Computed values

tetragonal Ag2CdSiTe4 (space group I-4)
functional: r²SCAN+rVV10
density: 5.80 g/cm³
energy above competing phases: 6 meV/atom
cohesive energy: 3.00 eV/atom